DFT results

| formula | space group | system | theory | VBM depth below vacuum [eV] | measured |
|---|---|---|---|---|---|
| SnPtS4 | - | two-dimensional crystal | DFT-HSE06 | 6.8 | - |
| Mg2CdZnO4 | R3m, #160 | (11-20) surface, 6.2 Å slab | DFT-HSE06 | 6.2 | - |
| InGaAs2 | P3m1, #156 | (11-20) surface, 8.4 Å slab | DFT-PBE | 5.1 | - |
| stishovite (silica) | - | (110) surface, 11.9 Å slab | DFT-PBEsol | 8.0 | SiO2 (amorphous): ionisation energy 9.4 eV |